Computed values

Q: What does r²SCAN on HSE06 geometries give for a Ge–O defect pair (Ge$_{\mathrm{Y}}$–O$_{\mathrm{i}}$) in cubic yttrium oxide [Ia-3] (charge 0, spin 1/2, on the Y site with 6 O at a mean 2.28 Å, about C1 symmetry) (remark: this charge is never the stable one)?
A: The integrated spin density summed over all Ge sites is 0.01 electrons, the integrated spin density summed over all O sites is 1.01 electrons and the integrated spin density summed over all Y sites is -0.03 electrons.

Task: estimate the HSE06 result for an interstitial Mn atom in zincblende Si$_{0.5}$Ge$_{0.5}$ (an ordered alloy, charge 0, spin 3/2, about C3v symmetry) (remark: the ground state is unsure).
Answer: integrated spin density summed over all Ge sites -0.37 electrons, integrated spin density summed over all Mn sites 3.60 electrons and integrated spin density summed over all Si sites -0.24 electrons